The (100) surface of CuGa2S4 [P-42m] (ending in half a plane of Ga over 2 S) was studied in r²SCAN, where its work function Φ equals 6.00 eV. Within r²SCAN, the (001) surface of MnCo3Ga4 [P4/mmm] (ending in Mn over Ga) is found to have a work function Φ of 3.63 eV. A (2 0 1) slab of monoclinic InNi2Tm4Ge4 [C2/m, no. 12] (outermost layer Tm, subsurface Ge) was studied in r²SCAN, where its work function Φ equals 3.29 eV. Within r²SCAN, a (1 1 2) slab of tetragonal AlInAu2Sr [P4/nmm, no. 129] (outermost layer Al, subsurface Au) is found to have a work function Φ of 3.70 eV.